First-principles data

trigonal ScTiSbO6 [P-31c], Mg(Sc); DD-RSH-CAM; charge-state transition level (-/0) referenced to the VBM: 1.71 eV; charge-state transition level (-/0) under the CBM: 4.07 eV
orthorhombic MnFeO(BO3) [Pnma], (110)-oriented surface, terminated by half a plane of O over B, from the bulk band edges; HSE06; electron affinity (EA): 3.73 eV
tetragonal SrCuF4(001) slab [I4/mcm], terminated by half a plane of Cu over 2 F; r2SCAN; offset of occupied surface levels above the VB edge: 0.49 eV; direction-averaged surface stress (tensile positive): -1.6 N/m
triclinic Bi3In4S10 [P-1], As(S), 2i site at (0.37, 0.52, 0.9), under the growth conditions most favorable for the defect; r2SCAN with HSE06 band edges; formation energy for EF in the middle of the band gap: 0.38 eV
monoclinic AlNbO4 [C2/m], N on O's site, site 4i at 0.36 0 0.3; r2SCAN with HSE06 band edges; unpaired electron number in the q = +1 state: 2; unpaired electron number in the q = 0 state: 1; unpaired electron number in the q = -1 state: 0.00
orthorhombic dicalcium aluminate (Ca2Al2O5) [Fmmm], H(i), at the defect's most favorable μ limit; r2SCAN with HSE06 band edges; formation energy for EF in the middle of the band gap: 1.52 eV
monoclinic lanthanum zinc pentaborate (LaZnB5O10) [P21/c], (001)-oriented surface, terminated by BO (out of BO2) over O (out of BO2) and B; r2SCAN; surface energy: 0.93 J m⁻²
Rh2O3(II)-type indium oxide, v(O), Wyckoff 4c, x = 0, y = 0.96, z = 0.25, in the chemical potential limit that most favors the defect; r2SCAN with HSE06 band edges (remark: further charges may be stable); formation energy for EF in the middle of the band gap: -1.73 eV
SiSe2 [I-42d], Ni on Si's site; r2SCAN+rVV10 with HSE06 band edges; unpaired electron number in the q = 0 state: 2; unpaired electron number in the q = -2 state: 2
chalcopyrite MgSnSb2, C(Sb), at the defect's most favorable μ limit; r2SCAN+rVV10 with HSE06 band edges; formation energy E_f of the defect with charge 0 for a Fermi level at the top of the valence band: 3.25 eV; formation energy E_f of the defect with charge -1 for a Fermi level at the top of the valence band: 3.27 eV
trigonal BiB2O4F(10-10) slab [P32], terminated by F (out of BiF2) over O and Bi, from the bulk band edges; HSE06; electron affinity (EA): 2.66 eV
rocksaline MgMoN2; r2SCAN with HSE06 band edges; p-type Fermi-level pinning energy relative to the valence band maximum: -1.75 eV; n-type Fermi-level limit below the conduction band edge: -0.32 eV
monoclinic MgB2S4O16(001) slab [C2/c], terminated by O over SO; r2SCAN; outward relaxation of surface O atoms relative to the slab center: 0.02 Å
tetragonal Ca4YIn5(100) slab [P4/mmm], terminated by In (out of 5 In) over Ca4Y and, on the other side, terminated by 4 In (out of 5 In) over Ca4Y; r2SCAN; surface energy averaged over both terminations: 0.97 J m⁻²; mean direction-averaged surface stress (tensile positive): 0.5 N/m
Ca2Pb [Pnma], interstitial H, in the growth that favours it most; r2SCAN with HSE06 band edges; formation energy for EF in the middle of the band gap: 0.45 eV
orthorhombic YAgSe2 [P212121], v(Ag), at the defect's most favorable μ limit; r2SCAN with HSE06 band edges; formation energy for EF in the middle of the band gap: -0.30 eV
monoclinic BaMn(PO4)F2(12-1) slab [P21/c], terminated by O over O, BaOF, O (out of OF) and P, from the bulk band edges; HSE06; electron affinity (EA): 4.50 eV
cubic chromium (Cr) [Pm-3n], (100)-oriented surface, terminated by half a plane of Cr over 3 Cr; r2SCAN; vacuum work function: 4.58 eV [expt.: Cr (Im-3m): work function = 4.46 eV (single crystal, (100) face)]
diamond-cubic Ge [Fd-3m], Ga on Ge's site next to S on Ge's site; HSE06; charge-state transition level (0/+) referenced to the VBM: 0.57 eV; charge-state transition level (0/+) under the CBM: 0.18 eV; charge-state transition level (-/0) referenced to the VBM: 0.66 eV; charge-state transition level (-/0) under the CBM: 0.09 eV
monoclinic ordered Sr0.5Ca1.5Pd [C2/m]; r2SCAN+rVV10; bulk layer spacing d: 7.18 Å; minimum interlayer atom–atom distance: 4.00 Å
monoclinic HfO2 [P21/c], Ca on Hf's site next to F on O's site; r2SCAN; minimum energy found with respect to the nearest pair for charge -1 and defect–defect distance 4.87 Å: 0.64 eV; minimum energy found with respect to the nearest pair for charge -1 and defect–defect distance 4.98 Å: 0.65 eV
rutile-type ruthenium dioxide, single arsenic impurity atom; r2SCAN (remark: it replaces Ru; with a chemical potential of -1.38 eV for the replaced atom); dissolution energy from the elemental solute: -1.62 eV
monoclinic Ba2UO2(PO4)2(100) slab [C2/m], terminated by O over Ba, from the bulk band edges; HSE06; electron affinity (EA): 3.64 eV
MgCdTeSe [R3m], interstitial H; r2SCAN+rVV10 with HSE06 band edges; charge-state transition level (-/+) referenced to the VBM: 0.79 eV; charge-state transition level (-/+) under the CBM: 1.04 eV